DFT results

Within optB88-vdW, orthorhombic RuCo5Ge2Si (Amm2, #38) (remark: doubtful: it includes the strain energy of another functional's geometry) is found to have a ΔE_mix vs. P-62m Ru6Ge2Si and P-62m Co6Ge2Si of 10.50 meV atom⁻¹.